First-principles data

gaseous GeMe3(OtBu), name: (tert-butoxy)trimethylgermane / G0W0@ωB97X-D3(BJ)//ωB97X-D3(BJ) (remark: not checked against measurements) / negative of the energy of occupied level 14 relative to vacuum, counted from the highest, degenerate levels grouped: 22.2 eV / negative of the energy of occupied level 15 relative to vacuum, counted from the highest, degenerate levels grouped: 22.9 eV / negative of the energy of occupied level 16 relative to vacuum, counted from the highest, degenerate levels grouped: 24.7 eV / negative of the energy of occupied level 17 relative to vacuum, counted from the highest, degenerate levels grouped: 29.9 eV
gaseous AlMe2(SiCl3), name: dimethyl(trichlorosilyl)aluminium / G0W0@ωB97X-D3(BJ)//ωB97X-D3(BJ) (remark: not checked against measurements) / negative of the energy of occupied level 14 relative to vacuum, counted from the highest, degenerate levels grouped: 26.0 eV
gaseous GaF3(py), name: trifluoro(pyridine)gallium / G0W0@ωB97X-D3(BJ)//ωB97X-D3(BJ) (remark: not checked against measurements) / negative of the energy of occupied level 14 relative to vacuum, counted from the highest, degenerate levels grouped: 17.8 eV / negative of the energy of occupied level 15 relative to vacuum, counted from the highest, degenerate levels grouped: 19.4 eV / negative of the energy of occupied level 16 relative to vacuum, counted from the highest, degenerate levels grouped: 22.1 eV / negative of the energy of occupied level 17 relative to vacuum, counted from the highest, degenerate levels grouped: 25.9 eV / negative of the energy of occupied level 18 relative to vacuum, counted from the highest, degenerate levels grouped: 26.7 eV / negative of the energy of occupied level 19 relative to vacuum, counted from the highest, degenerate levels grouped: 26.8 eV
gaseous Ga(acac), name: (acetylacetonato)gallium / G0W0@ωB97X-D3(BJ)//ωB97X-D3(BJ) (remark: not checked against measurements) / negative of the energy of occupied level 14 relative to vacuum, counted from the highest, degenerate levels grouped: 18.2 eV / negative of the energy of occupied level 15 relative to vacuum, counted from the highest, degenerate levels grouped: 19.4 eV / negative of the energy of occupied level 16 relative to vacuum, counted from the highest, degenerate levels grouped: 22.8 eV / negative of the energy of occupied level 17 relative to vacuum, counted from the highest, degenerate levels grouped: 24.3 eV / negative of the energy of occupied level 18 relative to vacuum, counted from the highest, degenerate levels grouped: 24.9 eV / negative of the energy of occupied level 19 relative to vacuum, counted from the highest, degenerate levels grouped: 25.1 eV
gaseous InMe2(OCH2CF3), name: dimethyl(2,2,2-trifluoroethoxo)indium / G0W0@ωB97X-D3(BJ)//ωB97X-D3(BJ) (remark: not checked against measurements) / negative of the energy of occupied level 14 relative to vacuum, counted from the highest, degenerate levels grouped: 16.8 eV / negative of the energy of occupied level 15 relative to vacuum, counted from the highest, degenerate levels grouped: 18.5 eV / negative of the energy of occupied level 16 relative to vacuum, counted from the highest, degenerate levels grouped: 20.1 eV / negative of the energy of occupied level 17 relative to vacuum, counted from the highest, degenerate levels grouped: 21.8 eV / negative of the energy of occupied level 18 relative to vacuum, counted from the highest, degenerate levels grouped: 21.9 eV / negative of the energy of occupied level 19 relative to vacuum, counted from the highest, degenerate levels grouped: 22.0 eV
gaseous Mg(NH2)(NEtMe), name: amido(ethylmethylamido)magnesium / G0W0@ωB97X-D3(BJ)//ωB97X-D3(BJ) (remark: not checked against measurements) / negative of the energy of occupied level 14 relative to vacuum, counted from the highest, degenerate levels grouped: 24.0 eV / negative of the energy of occupied level 15 relative to vacuum, counted from the highest, degenerate levels grouped: 24.9 eV / negative of the energy of occupied level 16 relative to vacuum, counted from the highest, degenerate levels grouped: 26.7 eV